Computed values

Formula, System, Theory, Remark, "Segregation energy from the 6th layer to the outermost layer, negative when segregation is favoured [eV]", Energy of the atom in the fourth layer relative to the sixth layer [eV]
clean (10-10)-oriented GaN surface, "neutral Sb atom on N's site, 1.32 nm² cell", RPBE//r2SCAN+rVV10, r2SCAN+rVV10 missed its lab check, -5.58, -0.23